Calculated properties

Compound  Space group  Theory  Remark  Result
Co5Pt2  C2/m  HSE06  doubtful: it includes the strain energy of another functional's geometry  formation energy per atom -0.25 eV atom⁻¹
ordered Sn$_{0.5}$Si$_{1.5}$GePbC$_2$  P1  PBEsol  -  density of electronic states g(E) within roughly 0.4 eV on either side of the Fermi level 0.261 states/eV per atom; mixing enthalpy with respect to Cm Sn$_3$Si$_3$C$_4$Ge$_2$ and Cm Pb$_3$Si$_3$C$_4$Ge$_2$ -11.42 meV per atom